Computed values

| Crystal | Symmetry | Case | Functional | Result |
|---|---|---|---|---|
| Mg<sub>3</sub>O<sub>4</sub>Zn | #12 | - | SevenNet-l3i5+D3(BJ) (machine-learned potential) | formation enthalpy -2.47 eV per atom |
| Y<sub>2</sub>O<sub>2</sub>Se (yttrium oxyselenide) | #164 | +2% uniaxial strain along [0001], other dimensions held | DFT-PBEsol | orientationally averaged effective hole mass (harmonic average) 0.593 m₀; elastic strain energy 4.199 meV atom⁻¹; uniaxial stress σ (positive in tension) 3.943 GPa |
| SiSn | #8 | - | RPBE | volume per atom 28.5 Å³/atom |
| InGaAlSb3 | Cm | - | DFT-PBEsol | bulk modulus B<sub>0</sub> 49 GPa |